Calculated properties

Y6BSe3S2 [C2/m] | r²SCAN | density of states within about 0.4 eV of the Fermi level 0.336 states/eV per atom
intermetallic ScPdGa4 [P21/m], Hg substituting for Ga (10-fold site), 1/16 substitution | r²SCAN | density of states within about 0.4 eV of the Fermi level 0.292 states/eV per atom
Y2InP [R-3m], neutral Y-on-In antisite, 28-atom cell | HSE | density of states within about 0.4 eV of the Fermi level 0.441 states/eV per atom
MgAg2Sn [P4/mmm] | optB88-vdW | density of states within about 0.4 eV of the Fermi level 0.305 states/eV per atom